With DFT-r2SCAN, we obtain for trigonal LaMgCu2Ge2 in P-3m1 a shear modulus of 54.5 GPa, a Young's modulus of 136 GPa, a Poisson ratio of 0.25, a density of 6.53 g/cm³, a hydrostatic bulk modulus of 88.1 GPa and a universal anisotropy index of 0.66. With DFT-r2SCAN, we obtain for tetragonal Sc4Ir5Ga in P4/mmm a shear modulus of 77.3 GPa, a Young's modulus of 204 GPa, a Poisson ratio of 0.32, a density of 12.6 g/cm³, a hydrostatic bulk modulus of 191 GPa and a universal anisotropy index of 0.55.